compound  system  theory  remark  isotropic ¹¹⁹Sn hyperfine coupling constant A_iso [MHz]  anisotropic ¹¹⁹Sn hyperfine coupling constant b (A∥ = a + 2b) [MHz]
rutile SnO2  substitutional Fe on the Sn site, charge +1, spin 3/2, about D2h symmetry, nucleus: Sn with 6 O at 2.05 to 2.15 Å, 3.72 Å from the atom with the most spin, mean of 4 alike  HSE  the ground state is unsure; the isotropic part lacks core polarization  -31.5  -0.77